Calculated properties

r²SCAN run on Ta5W (C2/m) finished: mean atoms-in-molecules (AIM) charge on Ta = 0.17 e, mean atoms-in-molecules (AIM) charge on W = -0.86 e
r²SCAN run on VRh4Pt4 (I4/mmm) finished: g(EF) = 0.76 per eV per atom
r²SCAN run on Y6BiP3S2 (C2/m) finished: unscreened plasma energy of the conduction electrons = 3.87 eV, smallest principal Drude plasma energy ħω_p = 3.58 eV, energy of the lowest-lying plasmon = 16.52 eV, solar energy absorption of an opaque layer = 63 %, T_lum (film thickness 10 nm) = 58 %, spectral width of the hyperbolic regime = 0.00 eV
r²SCAN run on Ti4Fe3Pd (P4/mmm) finished: Ti 3d partial density of states at the Fermi level per eV per Ti atom = 0.59, Fe 3d partial density of states at the Fermi level per eV per Fe atom = 0.47, Pd 4d partial density of states at the Fermi level per eV per Pd atom = 0.32